Computed values

SrRuO3/t-BaTiO3 (P4mm)/SrRuO3 (001) junction with RuO2-terminated electrodes at zero bias (short circuit), 17 cation planes thick, ending in BaO, cubic perovskite SrRuO3 strained to fit the film, abrupt single-domain model, with La in place of all the outermost cations at its top interface, polarized away from the top interface, at the interface that the polarization points toward
functional: r2SCAN+rVV10
remark: not checked against measurements
N_contacts/A for Ba(film)–Ru(electrode): 25.4 per nm²
shortest contact distance between film Ba and electrode Ru atoms: 3.41 Å
average Ba(film)–Ru(electrode) contact distance: 3.41 Å
N_contacts/A for Ba(film)–Sr(electrode): 6.4 per nm²
shortest contact distance between film Ba and electrode Sr atoms: 3.91 Å
average Ba(film)–Sr(electrode) contact distance: 3.91 Å